orthorhombic W2Mo(010) surface in Fmmm, 4.5 Å slab
functional: LDA
DOS within ~0.2 eV of EF: 0.911 states/eV per atom

monoclinic TiSnS4 in P2/m, two-dimensional structure, 1-layer-thick film
functional: LDA
DOS within ~0.2 eV of EF: 0.160 states/eV per atom

trigonal AuNiSb2(11-20) surface in P-3m1, 6.3 Å slab
functional: PBE
remark: doubtful
DOS within ~0.2 eV of EF: 0.626 states/eV per atom

hexagonal AuAg3(0001) surface in P6_3/mmc, 4.7 Å slab
functional: PBEsol
remark: doubtful
DOS within ~0.2 eV of EF: 0.260 states/eV per atom

monoclinic TiNbGe2Si2 in C2
functional: PBE
DOS within ~0.2 eV of EF: 0.280 states/eV per atom

rhombohedral CoPd(10-10) surface in R-3m, 6.1 Å slab
functional: PBE
DOS within ~0.2 eV of EF: 1.185 states/eV per atom
spin polarisation near the Fermi level: -75.13 %
largest on-site spin moment: 1.961 μ_B

orthorhombic Ru2CoNi3Al6(010) surface in Cmmm, 6.2 Å slab
functional: PBEsol
DOS within ~0.2 eV of EF: 0.530 states/eV per atom

tetragonal CuSnO2 in P4mm, two-dimensional structure, 3-layer stack
functional: LDA+U
remark: doubtful
DOS within ~0.2 eV of EF: 0.425 states/eV per atom